DFT results

| Crystal | Space group | System | Method | Remark | Result |
|---|---|---|---|---|---|
| AgPd2Sb | Fm-3m | - | r²SCAN | - | DOS within ~0.2 eV of EF 0.452 states/eV per atom; average vF 6.961 10⁵ m/s; direction-averaged ωp 6.315 eV; bulk resistivity × MFP, directional mean 10.20 10⁻¹⁶ Ω m² |
| Mn2SrSb2 | P-3m1 | -2% equibiaxial strain in (0001) | AM05 | not the ground state | DOS within ~0.2 eV of EF 1.227 states/eV per atom; spin polarization near the Fermi level -53.00 %; largest atomic spin magnetic moment 3.072 μ_B |
| In2Se | R-3m | - | BLYP | - | DOS within ~0.2 eV of EF 0.065 states/eV per atom |
| Mo3TiCN3 | Pm-3m | - | r²SCAN | - | DOS within ~0.2 eV of EF 0.567 states/eV per atom |
| SrCaMg4Si2Sn2 | Amm2 | constrained to the SrCaMg4Ga2Sn2 lattice | r2SCAN+D3(BJ) | - | DOS within ~0.2 eV of EF 0.328 states/eV per atom |
| ScZn2 | P6/mmm | -2% biaxial strain in the (0001) plane | rSCAN | - | DOS within ~0.2 eV of EF 0.549 states/eV per atom; average vF 5.521 10⁵ m/s |
| Zn2NiCoZr2Sc2 | I4mm | at 4 gigapascals | LDA | doubtful: the average over energy may be far from the value at the Fermi level itself, and can even change the other way | DOS within ~0.2 eV of EF 0.837 states/eV per atom |
| CuGePS | R3m | - | LDA | - | DOS within ~0.2 eV of EF 0.080 states/eV per atom |